According to ωB97M-V/SMD//B3LYP-D4, the aqueous oxidation of the Si-Ge bond of SiH2-Ge on an edge of a ten-atom cage cut from silicon and capped with H, as on a (100) face, with Si elsewhere (a cluster model of SiGe) by H2O2 (3 extra explicit H2O, [etchant] = 1 M, multistep oxidation pathway) (remark: this method missed its lab check) has a ΔG_RC relative to isolated reactants (T = 25 °C) of 27.0 kJ mol⁻¹, a Gibbs free energy of the intermediate (adduct) relative to the separated reactants at 25 °C of 100.9 kJ mol⁻¹, a free energy of the second TS referenced to infinitely separated reactants (Ge–O forms, Si–Ge breaks, O–O breaks, 2 H transfers) at 25 °C of 116.5 kJ mol⁻¹ and a G_rel of the product complex (25 °C, reference: infinitely separated reactants) of -375.4 kJ mol⁻¹.
According to LC-ωPBE-D3(BJ)/SMD//B3LYP-D4, the aqueous cleavage of the Ge-Ge bond of GeH(GeH3)2-GeH3 (a cluster model of germanium) by water (helped by NH3) (3 further explicit waters, etchant at 1 mol/L, direct path with no adduct) (remark: this method missed its lab check) has a ΔG_RC relative to isolated reactants (T = 25 °C) of 23.6 kJ mol⁻¹, a ΔG(INT) relative to isolated reactants (bond cleaved, new group on central atom, T = 25 °C) of 136.7 kJ mol⁻¹, a Gibbs energy ΔG of transition state 2 (transfer of hydrogen) relative to the infinitely separated reactants at 25 °C of 147.9 kJ mol⁻¹ and a G_rel of the product complex (25 °C, reference: infinitely separated reactants) of 48.3 kJ mol⁻¹.
At the ωB97M-V/C-PCM//B3LYP-D4 level, Si(OSiH₃)₃–OH + H2O (aqueous Si–O cleavage assisted by HF, SiO₂ cluster model) (associative pathway, 3 additional explicit waters, etchant concentration 1 mol/L) (remark: this method missed its lab check) shows a ΔG_RC relative to isolated reactants (T = 25 °C) of 28.7 kJ mol⁻¹, a ΔG_TS1 vs. isolated reactants (Si–O bond making plus 3 H transfers, T = 25 °C) of 89.6 kJ mol⁻¹, a Gibbs free energy of the intermediate (adduct) relative to the separated reactants at 25 °C of 64.0 kJ mol⁻¹, a ΔG_TS2 relative to the free reactants (Si-O breaking, T = 25 °C) of 66.0 kJ mol⁻¹ and a G_rel of the product complex (25 °C, reference: infinitely separated reactants) of 31.2 kJ mol⁻¹.
At the ωB97M-V/SMD//B3LYP-D4 level, Si-Ge oxidation in SiH₂(OH)-GeH₃ (cluster model for SiGe) by peroxyethanoic acid with added HF, aqueous (stepwise oxidation mechanism, with 3 additional explicit waters, etchant as a preformed complex at 1 M) (remark: this method missed its lab check) shows a ΔG_RC relative to isolated reactants (T = 25 °C) of 24.1 kJ mol⁻¹, a ΔG_TS1 vs. isolated reactants (Si–F bond making plus 5 H transfers, T = 25 °C) of 66.1 kJ mol⁻¹, a relative free energy ΔG of the adduct IM1 at 25 °C (separated reactants taken as zero) of 6.8 kJ mol⁻¹, a ΔG‡ of TS2 (Si–O bond making with H transfer, 25 °C) measured from the separated reactants of 69.4 kJ mol⁻¹, a Gibbs free energy change from the separated reactants to the second intermediate, an adduct, at 25 °C of 65.6 kJ mol⁻¹ and a Gibbs energy of the third transition state relative to the separated reactants (Ge-O forms, Si-Ge breaks and O-O breaks, 25 °C) of 81.3 kJ/mol.
According to LC-ωPBE-D3(BJ)/SMD//B3LYP-D4, cleavage of the B-N bond of the cluster B(NH₂)(OH)-NHB(NH₂)₂ (BN model) by water with H₃PO₄ participating, in aqueous media (associative pathway, 3 additional explicit waters, etchant concentration 1 mol/L) (remark: this method missed its lab check) has a ΔG_RC relative to isolated reactants (T = 25 °C) of 6.6 kJ mol⁻¹, a relative free energy ΔG of the adduct IM1 at 25 °C (separated reactants taken as zero) of -9.2 kJ mol⁻¹, a Gibbs free energy change from the separated reactants to the second intermediate, an adduct, at 25 °C of -23.0 kJ mol⁻¹, a Gibbs energy ΔG of transition state 3 (hydrogen transfer step) with respect to infinitely separated reactants at 25 °C of -12.2 kJ mol⁻¹, a relative Gibbs energy of intermediate 3 (adduct, 25 °C, separated reactants = 0) of -42.8 kJ mol⁻¹ and a free energy of the B–N bond-breaking transition state TS4 relative to the isolated reactants at 25 °C of -0.9 kJ mol⁻¹.
At the ωB97M-V/C-PCM//B3LYP-D4 level, the aqueous-phase hydrolysis of the Si-O linkage by H₃O⁺ in the Si(OSiH₃)(OH)₂-OSiH₃ cluster representing SiO₂ (associative pathway, 2 additional explicit waters, etchant concentration 1 mol/L) (remark: this method missed its lab check; probably too high, as the hydronium must stay beside the bond) shows a ΔG_RC relative to isolated reactants (T = 25 °C) of 23.8 kJ mol⁻¹, a G(TS1) − G(separated reactants) for Si–O bond formation with H transfer at 25 °C of 81.6 kJ mol⁻¹, a Gibbs free energy of the intermediate (adduct) relative to the separated reactants at 25 °C of 69.6 kJ mol⁻¹, a ΔG‡ of the second TS (Si–O scission with H transfer, 25 °C) measured from the separated reactants of 77.8 kJ mol⁻¹ and a G_rel of the product complex (25 °C, reference: infinitely separated reactants) of 46.3 kJ mol⁻¹.
At the ωB97M-V/C-PCM//B3LYP-D4 level, the splitting of Zn(OH)(H₂O)₂-OIn(OH)₂(H₂O) at the Zn-O linkage by aqueous H₃PO₄ etchant (cluster model for IGZO, ITO and other In, Ga, Zn or Sn oxides) (with 3 extra explicit water molecules and 1 M etchant, route where the new group first attaches to the metal) (remark: this method missed its lab check; includes the metal's uptake of water; the metal may hold too few waters; forms with a further bridge, which can be much lower, were left out) shows a ΔG_RC relative to isolated reactants (T = 25 °C) of -76.9 kJ mol⁻¹, a Gibbs energy of activation Δ‡G for TS1 measured from the isolated reactants (formation of the Zn-O bond, 25 °C) of -71.6 kJ mol⁻¹, a Gibbs energy with respect to the infinitely separated reactants of the intermediate with the bond intact and a new group other than water coordinated to the metal at 25 °C of -94.5 kJ mol⁻¹ and a ΔG‡ of the second TS (Zn–O scission with H transfer, 25 °C) measured from the separated reactants of -60.3 kJ mol⁻¹.
According to PBE0-D3(BJ)/SMD//B3LYP-D4, Si–Cl bond scission by OH⁻(aq) in the Si(SiH₃)₃–Cl cluster representing a halogen-etched Si surface (direct mechanism with no adduct intermediate, 6 additional explicit waters, etchant concentration 1 mol/L) (remark: this method missed its lab check) has a ΔG_RC relative to isolated reactants (T = 25 °C) of 29.4 kJ mol⁻¹ and a G_rel of the product complex (25 °C, reference: infinitely separated reactants) of -74.6 kJ mol⁻¹.
According to ωB97M-V/SMD//B3LYP-D4, H₃PO₄-assisted hydrolysis of the Si–O bond in Si(OH)₃-OAl(OH)₂(H₂O) (aluminum silicate cluster model) in aqueous solution (associative pathway, 3 additional explicit waters, etchant concentration 1 mol/L) (remark: this method missed its lab check; includes the metal's uptake of water; the metal may hold too few waters; forms with a further bridge, which can be much lower, were left out) has a ΔG_RC relative to isolated reactants (T = 25 °C) of -29.3 kJ mol⁻¹, a G(TS1) − G(separated reactants) for Si–O bond formation with H transfer at 25 °C of 36.5 kJ mol⁻¹, a relative free energy ΔG of the adduct IM1 at 25 °C (separated reactants taken as zero) of 30.5 kJ mol⁻¹, a Gibbs energy ΔG of transition state 2 (transfer of hydrogen) relative to the infinitely separated reactants at 25 °C of 54.7 kJ mol⁻¹, a Gibbs free energy change from the separated reactants to the second intermediate, an adduct, at 25 °C of 19.7 kJ mol⁻¹ and a Gibbs energy ΔG of the Si–O bond-breaking transition state TS3 at 25 °C referenced to infinitely separated reactants of 28.2 kJ mol⁻¹.
According to ωB97M-V/SMD//B3LYP-D4, the aqueous cleavage of the Ge-Ge bond of GeH2(GeH3)-GeH3 (a cluster model of germanium) by OH⁻ (2 further explicit waters, etchant at 1 mol/L, direct path with no adduct) (remark: this method missed its lab check) has a ΔG_RC relative to isolated reactants (T = 25 °C) of 27.7 kJ mol⁻¹, a ΔG(INT) relative to isolated reactants (bond cleaved, new group on central atom, T = 25 °C) of 68.0 kJ mol⁻¹, a Gibbs energy ΔG of transition state 2 (transfer of hydrogen) relative to the infinitely separated reactants at 25 °C of 96.9 kJ mol⁻¹ and a G_rel of the product complex (25 °C, reference: infinitely separated reactants) of 38.4 kJ mol⁻¹.
According to PBE0-D3(BJ)/SMD//B3LYP-D4, the aqueous cleavage of the Si-O bond of Si(OSiH₃)₃-OH (a cluster model of SiO₂) by water (helped by NH₄⁺) (associative pathway, 3 additional explicit waters, etchant concentration 1 mol/L) (remark: this method missed its lab check) has a ΔG_RC relative to isolated reactants (T = 25 °C) of 22.8 kJ mol⁻¹, a ΔG_TS1 vs. isolated reactants (Si–O bond making plus 2 H transfers, T = 25 °C) of 85.6 kJ mol⁻¹, a Gibbs free energy of the intermediate (adduct) relative to the separated reactants at 25 °C of 84.6 kJ mol⁻¹ and a G_rel of the product complex (25 °C, reference: infinitely separated reactants) of 21.1 kJ mol⁻¹.
According to r2SCAN-D4/SMD//B3LYP-D4, the attack of OH⁻, accompanied by N(CH₃)₄⁺, that cleaves the Si–Ge bond of SiH₂(OH)-GeH₃ (a molecular model of SiGe) in water (extra explicit H2O: 3, etchant: 1 mol/L, preassociated, mechanism: associative) (remark: this method missed its lab check) has a ΔG_RC relative to isolated reactants (T = 25 °C) of -25.1 kJ mol⁻¹, a G(TS1) − G(separated reactants) for Si–O bond formation with H transfer at 25 °C of 27.6 kJ mol⁻¹, a relative free energy ΔG of the adduct IM1 at 25 °C (separated reactants taken as zero) of -0.9 kJ mol⁻¹, a ΔG_TS2 relative to the free reactants (Si-Ge breaking, T = 25 °C) of 1.5 kJ mol⁻¹, a relative free energy of the bond-cleaved second intermediate bearing a new group on its center (25 °C, sum of isolated reactants set to zero) of -40.1 kJ mol⁻¹ and a Gibbs energy ΔG of transition state 3 (hydrogen transfer step) with respect to infinitely separated reactants at 25 °C of -34.3 kJ mol⁻¹.
At the r2SCAN-D4/SMD//B3LYP-D4 level, H₃PO₄-induced splitting of Ga(OH)₂(H₂O)-OGa(OH)₂(H₂O) (Ga₂O₃ model cluster) at its Ga–O bond under aqueous conditions (with 3 extra explicit water molecules and 1 M etchant, route where the new group first attaches to the metal) (remark: this method missed its lab check; includes the metal's uptake of water; the metal may hold too few waters; forms with a further bridge, which can be much lower, were left out) shows a ΔG_RC relative to isolated reactants (T = 25 °C) of -46.5 kJ mol⁻¹, a Gibbs energy of activation Δ‡G for TS1 measured from the isolated reactants (formation of the Ga-O bond, 25 °C) of -26.9 kJ mol⁻¹, a ΔG_TS2 relative to the free reactants (Ga-O breaking, T = 25 °C) of -31.0 kJ mol⁻¹ and a G_rel of the product complex (25 °C, reference: infinitely separated reactants) of -54.3 kJ mol⁻¹.
At the r2SCAN-D4/SMD//B3LYP-D4 level, the aqueous cleavage of the Ga-O bond of GaF2(H2O)-OGa(OH)2(H2O) (a cluster model of Ga2O3) by H2O2 (keeping its O-O bond) (3 further explicit waters, etchant at 1 mol/L, a path on which the metal first binds the new group) (remark: this method missed its lab check; includes the metal's uptake of water; the metal may hold too few waters; forms with a further bridge, which can be much lower, were left out) shows a ΔG_RC relative to isolated reactants (T = 25 °C) of -43.1 kJ mol⁻¹, a G(TS1) − G(separated reactants) for Ga–O bond formation with H transfer at 25 °C of -20.1 kJ mol⁻¹, a Gibbs energy with respect to the infinitely separated reactants of the intermediate with the bond intact and a new group other than water coordinated to the metal at 25 °C of -37.6 kJ mol⁻¹, a ΔG_TS2 relative to the free reactants (Ga-O breaking, T = 25 °C) of -4.9 kJ mol⁻¹ and a G_rel of the product complex (25 °C, reference: infinitely separated reactants) of -22.1 kJ mol⁻¹.
At the ωB97M-V/C-PCM//B3LYP-D4 level, F⁻-induced Si–N bond scission in the SiCN model cluster SiF₃-N(CH₃)₂ in water (associative pathway, 3 additional explicit waters, etchant concentration 1 mol/L) (remark: this method missed its lab check) shows a ΔG_RC relative to isolated reactants (T = 25 °C) of 46.4 kJ mol⁻¹, a relative free energy ΔG of the adduct IM1 at 25 °C (separated reactants taken as zero) of -16.1 kJ mol⁻¹, a Gibbs free energy change from the separated reactants to the second intermediate, an adduct, at 25 °C of 7.6 kJ mol⁻¹, a relative Gibbs energy of intermediate 3 (adduct, 25 °C, separated reactants = 0) of -79.1 kJ mol⁻¹, a free energy of the Si–N bond-breaking transition state TS4 relative to the isolated reactants at 25 °C of -44.3 kJ mol⁻¹ and a G_rel of the product complex (25 °C, reference: infinitely separated reactants) of -81.2 kJ mol⁻¹.
According to ωB97M-V/SMD//B3LYP-D4, the aqueous cleavage of the Si-N bond of Si(NHSiH3)2(OH)-NHSiH3 (a cluster model of silicon nitride) by HO2⁻ (keeping its O-O bond) (3 further explicit waters, etchant at 1 mol/L, associative path) (remark: this method missed its lab check) has a ΔG_RC relative to isolated reactants (T = 25 °C) of -7.6 kJ mol⁻¹, a Gibbs energy of activation Δ‡G for TS1 measured from the isolated reactants (formation of the Si-O bond, 25 °C) of 33.1 kJ mol⁻¹, a relative free energy ΔG of the adduct IM1 at 25 °C (separated reactants taken as zero) of 18.5 kJ mol⁻¹, a Gibbs energy ΔG of transition state 2 (transfer of hydrogen) relative to the infinitely separated reactants at 25 °C of 46.6 kJ mol⁻¹, a Gibbs free energy change from the separated reactants to the second intermediate, an adduct, at 25 °C of 34.6 kJ mol⁻¹ and a relative Gibbs energy of intermediate 3 (adduct, 25 °C, separated reactants = 0) of 33.0 kJ mol⁻¹.